First-principles data

## a-ZrO<sub>2</sub>/a-Al<sub>2</sub>O<sub>3</sub> stack, O atom (bonded to 3 Al at 1.80 to 1.85 Å; 4.0 Å from the defect's centre; 2.8 Å into the amorphous Al2O3 from the interface) at an O vacancy (charge +2; 0.5 Å into the amorphous Al2O3 from the interface) in a stack
PBEsol ΔSCF on HSE06 geometries results
remark: atoms' shifts narrowly missed their lab check; one small model of the interface; includes a wider rearrangement of the stack; includes this model's interface dipole; not converged with the cell's size
oxygen 1s binding energy minus its average over the interior of the amorphous ZrO<sub>2</sub> lacking the defect: 1.17 eV
O 1s ΔBE (initial-state part, ref. mean BE inside a-ZrO<sub>2</sub> without the defect): 0.02 eV

## amorphous Ga<sub>2</sub>O<sub>3</sub>, O atom (neighbours Ga at 1.86 Å (which has 4 O), Ga at 1.93 Å (5 O), Ga at 2.02 Å (5 O); 2.68 Å from the defect) at an O vacancy with one H 2.9 Å away (charge 0; as H on metal; the missing O was bonded to 3 Ga; the metals nearest to the vacant site are Ga at 1.4 Å, Ga at 1.8 Å, Ga at 2.6 Å, Ga at 3.4 Å and Ga at 3.5 Å)
r²SCAN results
remark: a learned potential made the glass; this form is never the stable one in HSE06
local s spin magnetization inside the PAW sphere: 0.010 electrons
p-orbital spin population in the atom's PAW sphere: 0.118 electrons

## amorphous In-Ga-O with In:Ga = 1:5, O atom (bonded to 2 In and 2 Ga; 3.94 Å from the defect) at an O vacancy (charge +2; the missing O was bonded to 3 Ga; nearest metals Ga at 2.1 Å, Ga at 2.3 Å, Ga at 2.7 Å, Ga at 2.7 Å and Ga at 3.8 Å)
r²SCAN results
remark: not checked against measurements; a learned potential made the glass; without the cell's charged background, about 0.2 eV higher per unit of positive charge; with the core hole its sign may differ
initial-state contribution to the O 1s binding energy shift from the average over O atoms in the defect-free film: -0.01 eV
initial-state O 1s core-level shift (CLS) from the same atom's binding energy in the pristine structure: 0.59 eV

## alpha-quartz SiO2 [P3221], Hf on Si's site next to P on Si's site, charge 0, spin 1/2, about C1 symmetry, nucleus: P with 4 O at 1.58 to 1.73 Å, part of the defect and with the most spin
HSE results
remark: this charge is never the stable one
net spin within the atom's Voronoi cell: 0.549 electrons
integrated s spin density inside the atomic PAW sphere: 0.154 electrons
p-orbital spin population in the atom's PAW sphere: 0.190 electrons
N<sub>d</sub>↑ − N<sub>d</sub>↓ in the atom's PAW sphere: 0.040 electrons

## hydroxylated m-ZrO<sub>2</sub>(-111) with 4.5 bridging OH groups per nm², reaction O-Zr(C5H5)(NMe2)2* + O3 → O-Zr(C5H5)(NMe2)(NMeCH2-OOOH)* (oxidant's insertion; following O-H* + ZrCp(NMe2)3 → O-Zr(C5H5)(NMe2)2* + HNMe2; the grafted Zr is bonded to two O of the surface), 1.33 nm² cell
RPBE//r2SCAN+rVV10 results
remark: not checked against measurements; other bonds change too
reaction energy with the separated reactants as the zero of energy, to the product: -1.45 eV

## monoclinic HfO2 [P21/c], C on O's site next to La on Hf's site, charge 0, spin 1/2, on the O site with 4 Hf at a mean 2.20 Å, about C1 symmetry, nucleus: O with 4 Hf at 2.20 to 2.22 Å, 2.7 Å from the atom with the most spin
PBEsol on HSE06 geometries results
isotropic part of the ¹⁷O hyperfine tensor: -4.62 MHz
anisotropic part b of the ¹⁷O hyperfine interaction (A∥ = a<sub>iso</sub> + 2b): -2.44 MHz
e²qQ/h for ¹⁷O: 0.66 MHz
net spin within the atom's Voronoi cell: 0.015 electrons

## amorphous In-Zn-O with In:Zn = 1:2, O atom (of those within 4 Å) whose 1s level changes most at an O vacancy (charge 0)
HSE06 ΔSCF on r2SCAN geometries results
remark: not checked against measurements; a learned potential made the glass; some sites may ionize in a larger cell; some sites aren't minima in HSE06; some sites include a lasting rearrangement of the glass
mean O 1s core-level binding-energy shift over 26 sites (relative to the O mean in the defect-free film): -0.08 eV
XPS binding-energy shift of O 1s from the oxygen average in the defect-free film (lowest value among 26 sites): -0.74 eV
highest of 26 site-resolved oxygen 1s binding-energy shifts, with the oxygen mean in the defect-free film taken as zero: 0.59 eV
intersite spread in the chemical shift of the O 1s photoelectron binding energy (1σ, 26 sites): 0.30 eV
O 1s XPS binding energy shift from the oxygen average of the defect-free film, mean of the 8 sites coordinated to 2 In and 2 Zn: 0.01 eV
O 1s XPS binding energy shift from the oxygen average of the defect-free film, mean of the 3 sites coordinated to 1 In and 2 Zn: -0.25 eV

## β-Si3N4(0001) with 6.0 NH2 and 6.0 NH per nm², reaction N-AlEt2* + N2H4 → N-AlEt(NHNH2)* + C2H6 (co-reactant's ligand exchange; following N-H* + AlEt3 → N-AlEt2* + C2H6; the grafted Al is bonded to one N and two NH2 of the surface), 1.50 nm² cell
rev-vdW-DF2//r2SCAN+rVV10 results
remark: r2SCAN+rVV10 missed its lab check on barriers; a higher saddle may lie on the way
energy barrier relative to the adsorbed reactants: 1.45 eV
E(TS) − E(separated reactants): 0.95 eV
E<sub>a</sub>,rev (from adsorbed products): 2.09 eV

## amorphous In-Ga-Zn oxide (In:Ga:Zn = 1:1:4), Zn atom (bonded to 4 O; 2.81 Å from the defect) at an O vacancy holding one H (charge +1; as H on metal; the missing O was bonded to 1 Ga and 2 Zn; nearest metals Ga at 1.8 Å, Zn at 2.1 Å, Zn at 2.8 Å, Zn at 3.2 Å and Zn at 3.3 Å)
HSE06 on r2SCAN geometries results
remark: such values missed their lab check; a learned potential made the glass
⁶⁷Zn quadrupole coupling constant (C_Q): -33.5 MHz

## solid C12H37B2N5Si2 (SMILES CN(C)B(N[Si](C)(C)C)N(B(N(C)C)N(C)C)[Si](C)(C)C), molecular crystal, space group P21/c, 4 formula units per primitive cell
rev-vdW-DF2 results
mean B-N bond length: 1.453 angstrom
mean Si-N bond length: 1.757 angstrom
mean Si-C bond length: 1.885 angstrom
shortest H···H contact between neighboring molecules: 2.23 angstrom
minimum intermolecular C–H distance: 2.84 angstrom
minimum intermolecular N–H distance: 2.75 angstrom

## amorphous Ga-Zn oxide (Ga:Zn = 1:1), O atom (bonded to 1 Ga and 3 Zn at 1.88 to 2.16 Å), defect-free, quenched sample 7
r2SCAN with semicore states results
remark: such values missed their lab check; a learned potential made the glass
C_Q (e²qQ/h) of ¹⁷O: -1.87 MHz

## Ir(111) (clean), band of the C-H stretch of CH3 bonded to C (the higher in wavenumber of 2 such; one mode per cell) at the reacting site after the step Pt(MeCp)Me3 → Pt(MeCp)Me2* + Me*, 1.0 nm² cell
r2SCAN+rVV10 results
remark: other bonds also changed, which the equation doesn't show; the product may have lower forms
mean length of the bonds involved in the stretch: 1.093 angstrom
longitudinal interatomic force constant (Cartesian IFC) of the bond: 29.9 eV/Å²

## hydroxylated hexagonal La<sub>2</sub>O<sub>3</sub>(0001) surface at a coverage of 10.0 OH nm⁻², Cl atom (bonded to Hf, and to 2 La of the surface) of intact adsorbed HfCl4, coverage 0.83 per nm²
r2SCAN on r2SCAN+rVV10 geometries results
remark: one of several forms of this termination; the surface is metastable, as it has a lower form; a bond of the surface opens; a little less sure, as it converged slowly
final-state Bader charge of Cl, including the core-hole charge: 0.00 e
Bader electron gain ΔN of the adsorbate in response to core ionization (overestimates the transferred charge): 0.17

## Cu diffusion along the coincidence interface of Ir(111) with O-terminated α-quartz SiO2(0001), matched at 13:4 surface cells, rotated by 13.9°, SiO2 strained by -0.4% and -0.4%
GGA-PBEsol results
remark: the same calculation in r2SCAN missed its lab check; an idealized interface
energy of substitutional Cu relative to the lowest-energy Cu configuration there: 0.00 eV
energy of the Cu_Ir–V_Ir pair relative to the most stable Cu state there: 0.26 eV
ΔE<sub>int</sub> for Cu (interstitial or interstitialcy, relative to the most stable Cu state there): 0.27 eV

## HCOOH(ads) on Ru(10-15) at a preadsorbed DMBD coverage of 1.2 nm⁻², 1.69 nm² cell, dmbd: 2,3-dimethylbutadiene
r2SCAN+rVV10//rev-vdW-DF2 results
remark: the same calculation in rev-vdW-DF2 missed its lab check on clean surfaces; an adsorbed state may be short-lived; the clean surface's cell may differ in width
adsorption energy penalty vs. the clean surface (positive = weaker binding): 0.00 eV

## initially bare HfN(100), after adsorbing 1.2 F per nm², reaction F(g) → F(surface), 0.81 nm² cell
r2SCAN+rVV10 results
remark: not checked against measurements
average ΔE of reaction over the coverage range from zero to the present coverage: -6.42 eV

## O substituting for N at the Σ13 (510)[001] symmetric tilt grain boundary in rock-salt TiN, one solute atom per 0.91 nm²
RPBE results
remark: not checked against measurements
E<sub>seg</sub>,min (from a substitutional site in bulk TiN, negative if bound): -0.41 eV

## reaction Cu(hfac)(vtms)* → Cu(hfac)* + vtms* on Al-terminated θ-CuAl2(001) precovered with 1.6 CH3CH(CH2)CH3 per nm², 1.83 nm² cell, hfac: hexafluoroacetylacetonate, vtms: vinyltrimethylsilane, SiC5H12
harmonic transition-state theory on rev-vdW-DF2 results
remark: this method missed its lab check on clean surfaces' barriers; the layer has a lower arrangement that the search missed; the barrier may be too high, as the path starts above the reactants' lowest state; the saddle has no imaginary mode on a rigid slab; the layer rearranges into a lower form than its reference; may be too fast, as any rise to the separated fragments isn't counted
log10 k<sub>f</sub>(200 °C) in s⁻¹: 2.9
log10 k<sub>f</sub>(300 °C) in s⁻¹: 4.8
log10 k<sub>f</sub>(400 °C) in s⁻¹: 6.1
log10 of the reactive sticking coefficient at 300 °C, neglecting site blocking by the layer: 0.0

## GaAlAs<sub>2</sub> (P-4m2) doped with magnesium to 3.4×10²⁰ cm⁻³ (3.12% of the gallium sites), ordered alloy, periodic array of neutral dopants, at the undoped r2SCAN lattice, no spin-orbit coupling
r²SCAN results
remark: not checked against measurements
energy separation of the Γ valley from the lowest conduction band minimum in the undoped crystal: 0.074 eV
Γ-valley energy relative to the conduction band edge (doped minus undoped): -0.003 eV
Γ→M conduction valley energy at fraction 0.94 relative to the conduction band edge (undoped host): 0.304 eV
doping-induced change in the energy of the conduction valley at 0.94 of the way along Γ→M relative to the CBM: -0.018 eV

## one N atom on free-standing monolayer 1H-WS2 with one S vacancy in the upper face
rev-vdW-DF2 on r2SCAN+rVV10 geometries results
remark: barely checked against measurements
binding energy at the most stable site (relative to the free atom, positive if bound): 6.49 eV
formation energy at the deepest site with ½ N<sub>2</sub> as reference: -1.37 eV
deepest-site energy referenced to an adatom on the defect-free sheet: -5.25 eV

## HfZrO4 [Pc], La on Zr's site next to W on Hf's site, polar orthorhombic phase, Hf and Zr in alternate (001) planes, charge -1, spin 1, about C1 symmetry, nucleus: O with 1 W at 2.06 Å, 1 Hf at 2.15 Å and 1 Zr at 2.17 Å, 2.06 Å from the atom with the most spin
DD-PBE0 on HSE06 geometries results
isotropic part of the ¹⁷O hyperfine tensor: 2.11 MHz
anisotropic part b of the ¹⁷O hyperfine interaction (A∥ = a<sub>iso</sub> + 2b): 2.23 MHz
e²qQ/h for ¹⁷O: 2.81 MHz
net spin within the atom's Voronoi cell: 0.071 electrons

## sapphire (Al<sub>2</sub>O<sub>3</sub>), zirconium incorporated on the aluminum sublattice complexed with calcium incorporated on the aluminum sublattice, charge +1, spin 1/2, about C1 symmetry, nucleus: Zr with 6 O at 2.01 to 2.09 Å, part of the defect, 5.37 Å from the atom with the most spin
r2SCAN on HSE06 geometries results
remark: the isotropic part is numerically unsure by about 3 MHz; the isotropic part lacks core polarization; in a test radical the isotropic part was over 25% off the all-electron value
isotropic ⁹¹Zr HFCC: 0.19 MHz

## cubic Y<sub>2</sub>O<sub>3</sub>, iron incorporated on the yttrium sublattice, charge +2, spin 3/2, on the Y site with 6 O at a mean 2.28 Å, about S6 symmetry, nucleus: Fe with 6 O at 1.94 Å, part of the defect and with the most spin
DD-PBE0 on HSE06 geometries results
remark: transition-metal guests' couplings missed their lab check; the orbital term is left out, and may be large
isotropic ⁵⁷Fe hyperfine coupling constant A<sub>iso</sub>: -14.1 MHz
⁵⁷Fe dipolar hyperfine parameter A<sub>dip</sub> (A∥ = A<sub>iso</sub> + 2A_dip): 0.47 MHz

## a Ga dangling bond (backed by two As and one O) with added NH2 near the interface of Al2O3 on Ga-terminated GaAs(001), 0.7 Å into the GaAs from interface 1, the upper cation-terminated (001) face of GaAs against Al2O3
HSE results
remark: one site in one model; shallow levels aren't counted; a lower structure may be missing; the passivant also bonds to other atoms
stable charge from the valence band maximum to the conduction band minimum of GaAs: 0.00 e